First-principles data

compound & symmetry & method & birefringence at 230 nm (if below the direct band gap) & index of refraction at λ = 230 nm (if hν is below the direct bandgap) \\
\hline
AlGeO3 & P-31m & r2SCAN+rVV10 with independent particles and G0W0's gap, at 230 nm & 0.109 & 1.89 \\